First-principles data

Within GW (G0W0 from r2SCAN), Zr substituting for Al in monoclinic AlNbO4 (space group C2/m) (1 in 6) is found to have a calculated largest gap near E$_{F}$ of 3.812 eV and a calculated gap between the highest occupied and lowest unoccupied levels of 1.136 eV.
Within r²SCAN, a neutral oxygen vacancy defect in CrKO$_{2}$ (space group P6$_{3}$/mmc, #194) (supercell of 32 atoms) (remark: not the ground state) is found to have a calculated largest gap near E$_{F}$ of 1.446 eV and a calculated gap between the highest occupied and lowest unoccupied levels of 1.446 eV.